Simulation summary

compound	space group	system	functional	remark	result	experiment
Cl3NiRb	P6_3/mmc	point defect v_Cl⁰, supercell of 30 atoms	r²SCAN	-	mean outward shift of the defect site's first shell of neighbours 0.056 Å; largest shift of a host atom 0.152 Å	-
VSn2S3Se3	Cm	sheet, 1 layer	PBE+D3(BJ)	-	magnetic moment 0.1 μB per atom	-
(010)-oriented NbPt2 surface	Immm	5.9 Å thick	PBEsol	-	mean distance to the nearest neighbour 2.741 Å; distance between the film's outermost nuclei 3.870 Å; shortest distance between two atoms 2.704 Å	-
anatase TiO2	I41/amd	(110) surface, 6.7 Å film	PBE+U	doubtful: it includes the strain energy of another functional's geometry	surface energy 1.4 J/m²	TiO2 (anatase, I41/amd): mean surface energy 0.74 J/m² (anhydrous surface)
Ge3Si3N8	Pm	C substituting for N (site 3 of 8), 1 in 16	PBEsol	-	net spin moment of the cell 1 μB; largest spin moment on one atom 0.373 μB	-
ordered Sn0.5Si0.5SSe	Pm	point defect v_S⁰ (next to 2 Si and 1 Sn), supercell of 24 atoms	PBE+D3(BJ)	-	mean outward shift of the defect site's first shell of neighbours -0.100 Å; largest shift of a host atom 1.325 Å	-
As3GaIn2	P3m1	-	r²SCAN	doubtful: it includes the strain energy of another functional's geometry	formation energy -0.4 eV per atom	-
(11-20)-oriented rhombohedral perovskite GaLaO3 surface	-	8.3 Å thick	PBEsol	-	mean distance to the nearest neighbour 2.016 Å; distance between the film's outermost nuclei 7.445 Å; shortest distance between two atoms 1.882 Å	-
ordered In0.125Ga0.125Sc0.75N	Fmm2	-	LDA	doubtful: it includes the strain energy of another functional's geometry	formation energy -1.7 eV per atom	-
(100)-oriented ordered W0.5Mo0.5 surface	Cmmm	9.5 Å thick	PET-OMat-S (machine-learned potential)	-	surface energy 3.5 J/m²	-
BiKRb2	F-43m	-	PBE	-	volume 45 Å³ per atom	-
(11-20)-oriented AlAsGaN surface	R3m	5.3 Å thick	PBE	-	electron affinity 4.2 eV	-
CaBe2Ge2	P4/nmm	-	PW91	doubtful: it includes the strain energy of another functional's geometry	formation energy -0.3 eV per atom	-
rock-salt ScN	Fm-3m	(001) surface, 13.6 Å film	PBEsol	-	work function 3.6 eV	-
B2CTe	R3m	sheet, 1L	rVV10	doubtful	work function 4.1 eV	-
BiSb3Te6	-	sheet	PBE+D3	-	electron affinity 4.0 eV	-